| Crystal | System | Method | Remark | Result |
|---|---|---|---|---|
| low-density non-crystalline InGaZnO₄ (mass density 4.75 g/cm³) | O atom (bonded to 1 In and 3 Zn at 1.98 to 2.12 Å), defect-free, melt-quenched sample 5 | r²SCAN with semicore states | such values missed their lab check; a learned potential made the glass | ¹⁷O C_Q -3.13 MHz |
| In-Ga-Zn oxide (amorphous, 4:1:1 metal atomic ratio) | O atom (bonded to 2 In and 2 Ga; 3.10 Å from the defect) at interstitial H (charge -1; as a hydroxyl; nearest metals In at 2.4 Å, In at 2.5 Å, In at 2.8 Å, In at 2.9 Å and In at 2.9 Å) | LAK on r²SCAN geometries | such values missed their lab check; a learned potential made the glass; it may ionize in a larger cell; metals trap two of the electrons, and in HSE06 such forms are almost never as stable as charge +1; includes a lasting rearrangement of the glass | ¹⁷O C_Q -1.63 MHz |
| amorphous In-Ga-Zn oxide (In:Ga:Zn = 2:1:1) | O atom (bonded to 3 In and 1 Zn; 3.27 Å from the defect) at interstitial H (charge +1; as a hydroxyl; nearest metals Ga at 2.5 Å, In at 2.6 Å, In at 2.6 Å, Zn at 2.8 Å and In at 2.9 Å) | LAK on r²SCAN geometries | such values missed their lab check; a learned potential made the glass | ¹⁷O C_Q -3.40 MHz |
| amorphous In-Ga-Zn oxide (In:Ga:Zn = 3:1:2) | O atom (bonded to 2 In and 2 Zn; 3.26 Å from the defect) at an O vacancy (charge 0; the missing O was bonded to 1 In, 1 Ga and 2 Zn; nearest metals Ga at 1.8 Å, Zn at 1.9 Å, Zn at 2.4 Å, In at 2.5 Å and In at 3.4 Å) | r²SCAN | such values missed their lab check; a learned potential made the glass; the sign means little, as η is near 1 | ¹⁷O C_Q 1.14 MHz; electric-field-gradient (EFG) asymmetry η 0.95 |
| amorphous In-Ga-Zn oxide (In:Ga:Zn = 5:1:6) | O atom (bonded to 2 In and 1 Ga at 1.90 to 2.16 Å), defect-free, quenched sample 4 | r²SCAN with semicore states | such values missed their lab check; a learned potential made the glass | ¹⁷O C_Q 3.98 MHz |
| In-Ga-Zn oxide (amorphous, 2:2:1 metal atomic ratio) | O atom (bonded to 1 In, 1 Ga and 1 Zn at 1.80 to 2.15 Å), defect-free, melt-quenched sample 7 | HSE06 on r²SCAN geometries | such values missed their lab check; a learned potential made the glass; the sign means little, as η is near 1 | ¹⁷O C_Q 4.97 MHz |
| amorphous In-Ga-Zn oxide (In:Ga:Zn = 4:2:3) | O atom (bonded to 2 In, 1 Ga and 1 Zn; 2.72 Å from the defect) at an O vacancy holding two H (charge 0; as two H on metals; the missing O was bonded to 3 In and 1 Zn; nearest metals Zn at 2.1 Å, In at 2.2 Å, In at 2.3 Å, In at 2.5 Å and Zn at 3.1 Å) | LAK on r²SCAN geometries | such values missed their lab check; a learned potential made the glass | ¹⁷O C_Q -1.98 MHz |
| In-Ga-Zn oxide (amorphous, 1:1:2 metal atomic ratio) | O atom (bonded to 1 In and 3 Zn at 1.95 to 2.11 Å), defect-free, melt-quenched sample 4 | HSE06 on r²SCAN geometries | such values missed their lab check; a learned potential made the glass | ¹⁷O C_Q -2.84 MHz |